When the band of the rock of CH3 bonded to Si (mixed with the antisymmetric Si-C stretch of CH3 bonded to Si; the 3rd highest in wavenumber of 3 such; 3 modes per cell) at the reacting site after the step SiMe3Cl → SiMe3* + Cl* on pristine Si(100) in the p(2×2) asymmetric-dimer structure (cell area 1.2 nm²) is calculated with rev-vdW-DF2 (remark: the product may have lower forms), the ω_harm (intensity-weighted mean) is 680 cm^-1.
When the band of the O-H stretch of hydrogen-bonded OH bonded to Si (2 modes per cell) at the reacting site after the step O-H* + Si(nPr)(OMe)3 → O-Si(nPr)(OMe)2* + MeOH on amorphous SiO2 surface model (OH coverage = 4.1 nm⁻²) (cell area 1.5 nm²) is calculated with r2SCAN+rVV10 (remark: such values missed their lab check in r2SCAN+rVV10; one small patch, and a learned potential made the glass; the product may have lower forms), the ω_harm (intensity-weighted mean) is 3424 cm^-1 and the harmonic vibrational frequency upon H-to-D isotopic substitution is 2498 cm^-1.